| Crystal | Symmetry | Functional | Remark | Highest zone-center phonon frequency [cm-1] |
|---|---|---|---|---|
| tetragonal KMgP | No. 129 | r²SCAN+rVV10 | without LO-TO splitting | 349 |
| Li4La7Sb5O24 | R3 | r²SCAN | without LO-TO splitting | 702 |